* monoclinic Ge₅SeSnTe₅ (Cm, #8), +3% uniaxial strain along [001], other dimensions held: DFT (r2SCAN) conduction-band effective mass 0.24 m0
* monoclinic C₁₀H₈N₆ (P2₁, #4): r²SCAN+D3(BJ) (remark: doubtful) hole eff. mass (directional harmonic avg.) 7.636 m0
* tetragonal LiNi₈ (I4/mmm, #139): DFT (r2SCAN) enthalpy of formation 0.04 eV atom⁻¹
* orthorhombic Ge₂Hf₂MoTa (Pmc2₁, #26): PET-OMat-S (machine-learned potential) cell volume per atom 17.8 Å3/atom